First-principles data

Q: What does LDA give for Sn2Ge2Se2STe in Pm, monoclinic (remark: doubtful: it includes the strain energy of another functional's geometry)?
A: The ΔH_mix relative to Sn2Ge2Se3Te (Pm) and Sn2Ge2S3Te (Pm) is 4.906 meV/atom.